First-principles data

## ordered Hf$_{1.5}$Zr$_{1.5}$N$_{2}$O$_{3}$ [Cm], neutral Zr monovacancy (VZr) (site 3 of 3), 32-atom supercell
LDA results
net spin magnetization integrated over the cell: 4 μB
highest spin magnetic moment among all atomic sites: 1.085 μB

## ordered Sn$_{0.5}$Ge$_{0.5}$S [Cm]
PBEsol results
heat of formation: -0.4 eV atom⁻¹

## cubic calcium fluoride(111) surface, film 6.4 angstroms in thickness
HSE06@PBE results
valence band maximum below the vacuum level: 9.8 eV
experiment: CaF2 (Fm-3m): ionisation energy 11.96 eV (printed as work function, Fermi energy plus half the gap)

## SnSSe [C2], Sb substituting for Se (site 2 of 2), 1 in 8
PBE results
substitutional energy: 1.6 eV